When neutral interstitial carbon in Sc₄C₃N (No. 221) (32-atom cell, from the pure elements) is calculated with GGA-PBE (remark: doubtful: it includes the strain energy of another functional's geometry), the formation energy is -0.85 eV. We ran MACE-MPA-0 (machine-learned potential) on neutral platinum on the scandium site in CaScPt₄ (No. 216) (24-atom cell, from the pure elements) and found that its formation energy is 2.30 eV. When neutral interstitial arsenic in marcasite-type ruthenium diarsenide (No. 58) (24-atom cell, Ru-rich) is calculated with GGA-PBE (remark: doubtful: it includes the strain energy of another functional's geometry), the formation energy is 6.75 eV. When a neutral As-on-Ge antisite in chalcopyrite ZnGeAs2 (I-42d) (32-atom cell, from the pure elements) is calculated with SevenNet-0+D3(BJ) (machine-learned potential), the formation energy is 0.40 eV. We ran r²SCAN on a neutral selenium vacancy (site 2 of 2) in Zn₃S₂Se (No. 156) (36-atom cell, from the pure elements) and found that its formation energy is 3.73 eV. We ran GGA-PBEsol on a neutral Ta vacancy in TaNbRu6 (P4/mmm) (32-atom cell, from the pure elements) and found that its formation energy is 4.94 eV. When a neutral N vacancy (site 8 of 8) in GeSi5N8 (Pm) (28-atom cell, from the pure elements) is calculated with GGA-PBE (remark: doubtful), the formation energy is 2.99 eV. When a neutral bromine vacancy (site 2 of 3) in ordered TaBr₂.₅Cl₁.₅ (No. 8) (30-atom cell, from the pure elements) is calculated with r2SCAN+D3(BJ) (remark: doubtful: it includes the strain energy of another functional's geometry), the formation energy is 2.44 eV. When a neutral silicon vacancy (next to 1 Mo, 5 Si, 3 Ta and 1 W) in TaWMoSi₆ (No. 42) (27-atom cell, from the pure elements) is calculated with PET-MAD-S 1.6 (machine-learned potential), the formation energy is 2.26 eV. When a neutral hydrogen interstitial in ordered Mg₀.₅Zn₀.₅O (No. 166) (28-atom cell, from the pure elements) is calculated with GGA-PBEsol, the formation energy is 2.71 eV. We ran SevenNet-0 (machine-learned potential) on neutral phosphorus on the gold site in Sr₂AgAuP₂ (No. 187) (24-atom cell, from the pure elements) and found that its formation energy is 0.80 eV. When a neutral Ti-on-Pt antisite in TiPtSi (Pnma) (24-atom cell, from the pure elements) is calculated with MACE-MPA-0+D3(BJ) (machine-learned potential), the formation energy is 1.13 eV. We ran rev-vdW-DF2 on a neutral germanium vacancy in ordered Sn₀.₅Ge₀.₅O (No. 129) (32-atom cell, from the pure elements) and found that its formation energy is 1.33 eV. We ran r²SCAN on neutral aluminum on the indium site in InBAlAs₃ (No. 44) (30-atom cell, from the pure elements) (remark: doubtful: it includes the strain energy of another functional's geometry) and found that its formation energy is -0.80 eV. We ran GGA-PBEsol on a neutral sulfur vacancy in tungsten disulfide (No. 194) (24-atom cell, W-rich) (remark: doubtful: it includes the strain energy of another functional's geometry) and found that its formation energy is 1.96 eV. We ran PET-OMat-S (machine-learned potential) on a neutral S vacancy in O3-type NaCrS2 (R-3m) (28-atom cell, from the pure elements) and found that its formation energy is 2.85 eV. When neutral gallium on the indium site in ordered In₀.₅Ga₀.₅S (No. 187) (32-atom cell, from the pure elements) is calculated with LDA (remark: doubtful: it includes the strain energy of another functional's geometry), the formation energy is -0.21 eV. We ran GGA-PBEsol on a neutral In-on-Ga antisite in In2Ga2Al3P7 (I-4m2) (28-atom cell, from the pure elements) and found that its formation energy is 0.45 eV. When a neutral N interstitial in SrIr2 (Fd-3m) (24-atom cell, Sr-rich) is calculated with PET-OMat-S (machine-learned potential), the formation energy is 0.28 eV. When a neutral As-on-In antisite (site 2 of 3) in In3Al3PAs5 (Pmm2) (24-atom cell, from the pure elements) is calculated with revTPSS (remark: doubtful: it includes the strain energy of another functional's geometry), the formation energy is 1.69 eV. When a neutral C vacancy in Na2PdC2 (P-3m1) (30-atom cell, from the pure elements) is calculated with GGA-PBE (remark: doubtful: it includes the strain energy of another functional's geometry), the formation energy is 3.18 eV. When a neutral hydrogen interstitial in AlBN₂ (No. 156) (under -1% of biaxial strain in the (0001) plane, 36-atom cell, from the pure elements) is calculated with GGA-PBE (remark: doubtful: it includes the strain energy of another functional's geometry), the formation energy is 2.12 eV. When a neutral C vacancy (2-fold site) in rhombohedral B4C (R-3m) (30-atom cell, C-rich) is calculated with GGA-PBE (remark: doubtful: it includes the strain energy of another functional's geometry), the formation energy is 0.29 eV. When neutral titanium on the zirconium site in ordered Zr₀.₅Ti₀.₅N (No. 166) (32-atom cell, from the pure elements) is calculated with GGA-PBEsol, the formation energy is 0.14 eV.